Ca2MgSe3 in P-3m1 was studied in SCAN+rVV10, where its mean electron effective mass equals 0.42 electron masses.
Within r²SCAN+SOC, CaIn₂PbBr₆ in R3 (remark: doubtful) is found to have a mean electron effective mass of 1.46 electron masses.
K2GaInO4 in P2/m was studied in DFT (PBEsol), where its mean electron effective mass equals 0.31 electron masses.
Within DFT (r2SCAN), Sc₂TeS₂ in Cc (remark: doubtful) is found to have a mean electron effective mass of 0.46 electron masses.
MgHg₃S₂Se₂ in Fmm2 was studied in DFT (r2SCAN), where its mean electron effective mass equals 0.07 electron masses.
CsPbBr₂Cl in Cmc2₁ was studied in DFT (r2SCAN), where its mean electron effective mass equals 0.61 electron masses.
Within DFT (PBEsol), In₂Te₅ in I4/m is found to have a mean electron effective mass of 0.30 electron masses.
Within DFT (PBEsol), Li₂AcBSeS₃ in Cm is found to have a mean electron effective mass of 0.44 electron masses.
Zr₂Pt₂GaSb in I4̄2d was studied in AM05 (remark: doubtful), where its mean electron effective mass equals 0.95 electron masses.
Within DFT (LDA), AlAsS₃Se in P1 is found to have a mean electron effective mass of 0.52 electron masses.
Within DFT (r2SCAN), ZrSn₂O₆ in P3̄1m is found to have a mean electron effective mass of 0.40 electron masses.
Within DFT (r2SCAN), LiLu₂AuO₂Te₂ in P4̄m2 is found to have a mean electron effective mass of 0.71 electron masses.
LuZnAsO in R-3m was studied in DFT (PBEsol), where its mean electron effective mass equals 0.24 electron masses.
ordered Sn₀.₅Ge₀.₅S₂ in P2₁ was studied in DFT (PBEsol), where its mean electron effective mass equals 0.37 electron masses.
Within DFT (PBEsol), ordered Na₁.₅Li₀.₅Se in P4̄m2 is found to have a mean electron effective mass of 0.24 electron masses.
Within r²SCAN+rVV10, HfOHI in R3̄m is found to have a mean electron effective mass of 0.80 electron masses.
Within DFT (r2SCAN), KAuH₂ in Immm is found to have a mean electron effective mass of 0.36 electron masses.
Within WC, SnGeSi8 in Cm (remark: doubtful: the gap is so narrow that the bands may be inverted) is found to have a mean electron effective mass of 0.25 electron masses.
Within r²SCAN+D3(BJ)-ATM, Cd₂Zn₅S₇ in R3m is found to have a mean electron effective mass of 0.19 electron masses.
Within DFT (PBEsol), Fr2AgBiBr6 in Fm-3m is found to have a mean electron effective mass of 0.28 electron masses.
ordered MgS₀.₂Se₀.₈ in Immm was studied in r²SCAN+rVV10 (remark: doubtful), where its mean electron effective mass equals 0.31 electron masses.
Pb₃HgSe₃Te in R3m was studied in optB88-vdW, where its mean electron effective mass equals 0.18 electron masses.
SrSiAsP in I2₁2₁2₁ was studied in HISS, where its mean electron effective mass equals 0.39 electron masses.
HgZn₇S₆Te₂ in P3m1 was studied in EV93, where its mean electron effective mass equals 0.21 electron masses.
Within DFT (r2SCAN), Cs₂RbIrH₆ in Fm3̄m is found to have a mean electron effective mass of 0.74 electron masses.
Within DFT (PBEsol), SnZrICl₅ in P1 (remark: doubtful) is found to have a mean electron effective mass of 0.77 electron masses.
Na₃Bi₂SbTe₆ in C2/m was studied in AM05, where its mean electron effective mass equals 0.14 electron masses.
Within DFT (r2SCAN), MgZr2O5 in Cmcm is found to have a mean electron effective mass of 1.58 electron masses.
InAl₂AsP₂ in P3m1 was studied in DFT (PBEsol), where its mean electron effective mass equals 0.34 electron masses.
Within DFT (PBEsol), CaZnOTe in P63mc is found to have a mean electron effective mass of 0.23 electron masses.
Within DFT (PBEsol), In₃GaS₄Te₂ in Cm is found to have a mean electron effective mass of 0.21 electron masses.
Within DFT (r2SCAN), ZnIn₃AsTe₄ in P1 is found to have a mean electron effective mass of 0.10 electron masses.